We ran RPBE on r²SCAN+rVV10 geometries on a shorted capacitor of polar (Pca21) Hf0.5Zr0.5O2 (111) between Pt(111) electrodes (6 cation planes thick, ordered alloy, fcc Pt strained to fit the film, abrupt single-domain model, polarization counted from cubic fluorite, with 1/2 O added for each outermost cation at its top interface, polarized away from the top interface) (remark: not checked against measurements; an electrode reconstructed; an electrode reconstructed in the reference capacitor; includes any change in the interface's reconstruction) and found that its energy change from the stoichiometric interface (relative to O2 at 0 K, uncorrected) is -0.30 eV per O added.
When the (As_Ga–B_Ga) defect complex in zinc-blende GaAs in F-43m (charge +2, Cs symmetry, atom: the defect's B, with 4 As as neighbours) is calculated with r2SCAN, the single-atom (Einstein) wavenumber (stiffest axis, with all other atoms held) is 502 cm-1, the single-atom (Einstein) wavenumber (middle axis, with all other atoms held) is 484 cm-1 and the single-atom (Einstein) wavenumber (softest axis, with all other atoms held) is 433 cm-1.
We ran HSE06 on r²SCAN geometries on an O atom (bonded to 1 In and 2 Ga; 1.97 Å from the defect) at interstitial H (charge +1; as a hydroxyl; nearest metals Zn at 2.5 Å, Zn at 2.5 Å, Ga at 2.5 Å, In at 2.7 Å and In at 3.2 Å) in amorphous 2:1:2 indium-gallium-zinc oxide (remark: such values missed their lab check; a learned potential made the glass) and found that its quadrupole coupling C_Q of ¹⁷O is 3.84 MHz.
We ran r²SCAN+rVV10 on the band of the wag of CH2 bonded to C and Mo (mixed with the rock of CH3 bonded to C; one mode per cell) at the reacting site after the step O-MoCl4* + AlEt3 → O-MoEtCl3* + AlEt2Cl (earlier: MoCl5 binds at O-H and loses Cl as HCl) on SiO2(101) (α-cristobalite, 4.9 single silanols/nm²) (simulation cell of 1.6 nm²) (remark: such values missed their lab check in r2SCAN+rVV10; the product may have lower forms) and found that its harmonic wavenumber is 1167 cm-1 and its harmonic wavenumber with D in place of H is 963 cm-1.
We ran r2SCAN on hexagonal ZnO (P63mc) in which Br substitutes for 1.39% of the O (dopant concentration 5.9×10²⁰ cm⁻³) (regularly spaced neutral dopants, constrained to the pristine r2SCAN cell, no SO coupling) (remark: not checked against measurements) and found that its number of free electrons per dopant is 1.
We ran RPBE-D3(0) on r²SCAN+rVV10 geometries on one H atom on a free-standing graphene sheet with a double-vacancy defect (at the transition state for permeation) (remark: the spin state depends on the k-mesh) and found that its net spin moment is 0.00 μB.
We ran DD-PBE0 on HSE06 geometries on a Be_Si center in 3C-SiC in F-43m (3C polytype, charge 0, spin 1, about C2v symmetry) and found that its net spin on all the Be atoms is 0.13 electrons, its net spin on all the C atoms is 1.77 electrons and its net spin on all the Si atoms is 0.10 electrons.
When Na on Zn's site next to interstitial Li in wurtzite ZnO in P63mc (charge 0, Cs symmetry) is calculated with RPBE at r²SCAN's lattice (remark: the structure may be metastable in r2SCAN), the mean distance from Li to 2 O neighbours (for the defect's Li) is 1.877 Å.
When a Ga atom (bonded to 4 O; to 5 O without the defect; 2.28 Å from the defect) at an O vacancy (charge +2; the missing O was bonded to 3 Ga; nearest metals Ga at 2.3 Å, Ga at 2.3 Å, Ga at 2.5 Å, Ga at 3.1 Å and Ga at 3.1 Å) in amorphous Ga2O3 (a-Ga2O3) is calculated with LAK on r²SCAN geometries (remark: such values missed their lab check; a learned potential made the glass), the quadrupole coupling C_Q of ⁷¹Ga is -16.6 MHz.
We ran ωB97X-D3(BJ) on the gas-phase reaction Ru(acac)2(CO) + C6H5OH → RuH(OC6H5)(acac)2(CO) (second reactant: a molecular model of a phenolic hydroxyl; surface modeled: an oxidised carbon mask, or a resist; acac: acetylacetonate) (remark: a species has a lower, rearranged form; the path may end in a higher isomer of the product; a species is a high-lying triplet, not what would really form) and found that its H-O distance (broken bond, in the product) is 3.80 Å, its H-O Mayer bond order (broken bond, in the product) is 0.02, its Ru-H distance (new bond in the product) is 1.57 Å, its Ru-H Mayer bond order (new bond in the product) is 0.94, its Ru-O distance (new bond in the product) is 2.25 Å and its Ru-O Mayer bond order (new bond in the product) is 0.26.
We ran RPBE//rev-vdW-DF2 on SiH2Cl2 on Si-terminated tetragonal WSi2(112) in the presence of preadsorbed oxygen (12.9 × 10¹⁴ atoms/cm²) (A = 1.24 nm²) (remark: the same calculation in rev-vdW-DF2 missed its lab check on clean surfaces; the surface itself rearranges; may include a further rebuilding of the surface) and found that its adsorption energy (negative if bound) is 0.25 eV and its change in adsorption energy from the clean surface (positive if weaker) is 0.08 eV.
We ran r²SCAN+rVV10 on GaEt3 adsorbed on bare θ-TaN(0001), ending in Ta (molecularly adsorbed at 1.12 per nm²) (remark: the surface is metastable, as it has a lower form; at best metastable, as a reacted form is lower in r2SCAN+rVV10) and found that its net Bader charge on the adsorbate is -0.91 e and its work function change on adsorption is -1.17 eV.
When gadolinium- and silicon-doped Pca2_1 Hf0.5Zr0.5O2 with the two dopants on 6.25% and 3.12% of the cation sites respectively and 1.56% of the O sites vacant for charge compensation (0 GPa, Zr15Hf14Gd2SiO63 quasirandom supercell, single configuration, single domain, 1-axis on the long axis, 3-axis on the polarization vector as defined from cubic fluorite) is calculated with HSE06 (remark: not checked against measurements), the elastic constant C44 is 77 GPa, the elastic constant C55 is 64 GPa and the elastic constant C66 is 103 GPa.
We ran transition-state theory on PBEsol on an isolated Mg atom adsorbed at the B-type ledge of Pt(111) (triangular microfacet geometry) (remark: the same calculation in r2SCAN+rVV10 missed its lab check on barriers) and found that its rate per path of hopping along the step's foot (25 °C) is 2.2e+08 s⁻¹, its rate per path of hopping along the step's foot (100 °C) is 1.4e+09 s⁻¹, its rate per path of hopping along the step's foot (250 °C) is 1.2e+10 s⁻¹ and its rate per path of hopping along the step's foot (400 °C) is 3.9e+10 s⁻¹.
We ran optB88-vdW//rev-vdW-DF2 on CH3CH2I on CO-precovered Ir(111) (7.8 CO/nm²) (A = 1.03 nm²) (remark: the same calculation in rev-vdW-DF2 missed its lab check on clean surfaces; the layer rearranges into a higher form than its reference, and a lower one may exist) and found that its adsorption energy (negative if bound) is -0.83 eV and its change in adsorption energy from the clean surface (positive if weaker) is 0.30 eV.
When the neutral aqueous hydrolysis of Si(SiH3)3-H (a molecular model of silicon) at the Si–H bond (no explicit water beyond the model, etchant concentration 1 mol·L⁻¹, direct mechanism, no adduct formed) is calculated with r²SCAN-D4/SMD//B3LYP-D4 (remark: this method missed its lab check), the Gibbs energy of the reactant complex relative to the separated reactants (25 °C) is 11.3 kJ/mol, the Gibbs energy of the transition state relative to the separated reactants (Si-O forms, Si-H breaks and H transfer, 25 °C) is 177.0 kJ/mol and the Gibbs energy of the product complex relative to the separated reactants (25 °C) is -24.6 kJ/mol.
When an interstitial Mg atom in borosilicate glass with a B:Si ratio of 4:15 (most stable site in each amorphous cell, cell-averaged) is calculated with DD-PBE0 on r²SCAN geometries (remark: not checked against measurements; the glass is a bond-switching model), the transition level above valence band (+2/0) is 6.43 eV.
We ran ωB97M-V/SMD//B3LYP-D4 on the aqueous cleavage of the Si-N bond of SiCl(OH)2-NHSiH3 (a cluster model of nitride with leftover Cl) by two HF (3 more waters included explicitly, 1 mol dm⁻³ etchant with its components already associated, proceeds associatively) (remark: this method missed its lab check) and found that its Gibbs energy of the product complex relative to the separated reactants (25 °C) is -71.9 kJ/mol.
We ran HSE06 on vanadium (V, which isn't a vacancy) on Hf's site in monoclinic HfO2 in P21/c (charge +2, spin 1/2, about C1 symmetry, nucleus: Hf with 7 O at 2.02 to 2.21 Å, 2.19 Å from the atom with the most spin) (remark: hardly checked against measurements for such a metal; a lower, rearranged state exists; the isotropic part lacks core polarization) and found that its principal ¹⁷⁷Hf hyperfine value (smallest in size) is -14.8 MHz, its principal ¹⁷⁷Hf hyperfine value (middle in size) is -15.9 MHz and its principal ¹⁷⁷Hf hyperfine value (largest in size) is -17.3 MHz.
We ran r²SCAN+rVV10//rev-vdW-DF2 on the reaction 3 Mo((CH3)3CN)2(N(CH3)2)2(g) + 5 SiCl4(g) → Mo3Si(s) + 6 CH3C(CH2)CH3(g) + 6 CH3NCH2(g) + 4 SiCl2(g) + 3 N2(g) + 12 HCl(g) (remark: this method missed its lab check, putting depositions too far uphill) and found that its electronic reaction energy is 28.53 eV, its reaction free energy with each gas at 1 bar (200 °C) is 8.95 eV, its reaction free energy with each gas at 1 bar (300 °C) is 5.38 eV and its reaction free energy with each gas at 1 bar (400 °C) is 1.81 eV.
When the (Bi_Ge–In_Ge) defect complex in diamond-cubic Ge in Fd-3m (most stable geometry for each charge state) is calculated with DD-r²SCAN, the relaxation volume (charge 0) is 26.8 Å³, the slope of the formation energy with tensile biaxial strain in the (001) plane (charge 0) is -161 meV/%, the slope of the formation energy with tensile strain under uniaxial stress along [110] (charge 0, minimum over orientations) is -84 meV/% and the slope of the formation energy with tensile strain under uniaxial stress along [110] (charge 0, maximum over orientations) is -75 meV/%.
When H2 adsorbed on Ru(0001) precovered with 1.9 Me-amd per nm² (1.59 nm² cell, Me-amd: N,N'-dimethylacetamidinate) is calculated with rev-vdW-DF2, the net Bader charge on the adsorbate is -0.12 e, the work function change on adsorption is -0.03 eV and the highest harmonic wavenumber of the adsorbate is 1976 cm-1.
When a Bi_Y center in YAG (Y3Al5O12) is calculated with DD-RSH-CAM, the distance from the Bi atom to its nearest neighbour, O (charge +2) is 2.15 Å, the displacement of the Bi atom from the lattice site (charge +2) is 0.00 Å, the distance from the Bi atom to its nearest neighbour, O (charge +1) is 2.25 Å, the displacement of the Bi atom from the lattice site (charge +1) is 0.00 Å, the distance from the Bi atom to its nearest neighbour, O (charge 0) is 2.37 Å and the displacement of the Bi atom from the lattice site (charge 0) is 0.00 Å.
When a Fe_In center in zinc-blende InP in F-43m (charge -1, spin 2, about D2d symmetry, nucleus: In with 4 P at 2.54 to 2.57 Å, 4.12 Å from the atom with the most spin, mean of 4 alike) is calculated with r²SCAN on HSE06 geometries (remark: the isotropic part lacks core polarization; in a test radical the isotropic part was over 25% off the all-electron value), the isotropic ¹¹⁵In hyperfine coupling a is 29.6 MHz and the axial ¹¹⁵In hyperfine coupling b (A∥ = a + 2b) is 1.65 MHz.
When the reaction cyclo[CH(O)CHCHCHCH]* → (Cp)* + O* on Rh(100) is calculated with optB88-vdW//rev-vdW-DF2 (remark: the same calculation in rev-vdW-DF2 missed its lab check), the activation barrier from the adsorbed reactant is 0.71 eV.
We ran HSE06 on r²SCAN geometries on an O atom (bonded to 4 Zn; 3.20 Å from the defect) at interstitial H (charge -1; as H on metal; nearest metals Zn at 1.6 Å, Zn at 1.7 Å, Ga at 2.7 Å, Zn at 3.0 Å and Ga at 3.5 Å) in amorphous Ga-Zn oxide (Ga:Zn = 1:2) (remark: such values missed their lab check; a learned potential made the glass; usually not the lowest form at this charge; includes a lasting rearrangement of the glass) and found that its quadrupole coupling C_Q of ¹⁷O is -1.08 MHz.
When a Cl atom (bonded to Hf, and to Ti of the surface; one of 3 alike) of intact adsorbed HfCl4 on hydroxylated anatase TiO2 (001) facet with 4.7 singly coordinated OH groups per nm² (at a coverage of 0.78/nm²) is calculated with HSE06 ΔSCF on r²SCAN+rVV10 geometries (remark: not checked against measurements; the real surface's full reconstruction is left out), the core-level Cl 2p3/2 binding-energy shift (relative to Cl bonded to Hf in gaseous HfCl4) is -1.80 eV.
When a-InGaZnO4 (cooled at 270 K/ps) with interstitial O (site hosting a peroxo group at defect charge 0, one O having Zn neighbors at 1.94 and 1.98 Å, its partner Zn at 1.93 Å and In at 2.15 Å) is calculated with r2SCAN (remark: a learned potential made the glass; not checked against measurements, and a related check on crystals missed; a single hole may be bound too weakly; one site in one model; includes a lasting rearrangement of the glass), the effective correlation energy U is -0.23 eV.
When single Zr atom on suspended h-BN monolayer with a tetravacancy centred on one N whose 6 edge atoms are each terminated by one H is calculated with r²SCAN+rVV10 (remark: not checked against measurements; assumes that the spin changes freely), the barrier to pass through the sheet from where it lands is 1.06 eV.
We ran RPBE on r²SCAN geometries on one impact of a neutral 50 eV Ar atom on bare Mo(110) (incident along the normal, aimed at a point 0.1 Å from the highest Mo atom, on a line that passes 0.10 Å from Mo at the top and 1.47 Å from Mo 2.1 Å below the top, slab at 0 K, at the moment of the greatest force on the projectile) (remark: not checked against measurements; one trajectory, not a mean) and found that its potential energy (relative to the slab at rest and the projectile far away) is 36.74 eV.
When an O atom (bonded to 1 In, 1 Ga and 1 Zn; 3.43 Å from the defect) at an O vacancy with one H 4.4 Å away (charge -1; as H on metal; the missing O was bonded to 3 In; the metals nearest to the vacant site are In at 1.5 Å, In at 2.2 Å, Ga at 2.5 Å, In at 2.7 Å and In at 3.5 Å) in amorphous 3:1:2 indium-gallium-zinc oxide is calculated with LAK on r²SCAN geometries (remark: such values missed their lab check; a learned potential made the glass; it may ionize in a larger cell; metals trap two of the electrons, and in HSE06 such forms are almost never as stable as charge +1; includes a lasting rearrangement of the glass), the quadrupole coupling C_Q of ¹⁷O is 2.83 MHz.
When a Na_Mo center in molybdenite (MoS2) in P63/mmc is calculated with HSE06 (remark: a lower state may be missing), the transition level below conduction band (-1/-2) is 0.47 eV.